At the TASK on r2SCAN+rVV10 geometries level, a ferroelectric Pca2_1 Hf₀.₅Zr₀.₅O₂(001) film sandwiched between W(110) electrodes under short-circuit conditions (8 cation planes thick, ordered alloy, bcc W strained to fit the film, abrupt single-domain model, polarization counted from cubic fluorite, with 1/6 O removed for each outermost cation at its top interface, at the bottom electrode) (remark: the same calculation in r2SCAN+rVV10 missed its lab check; includes any change in the interface's bonding) shows a change in electron barrier height on polarisation reversal (pointing away from the electrode minus towards it) of -0.33 eV.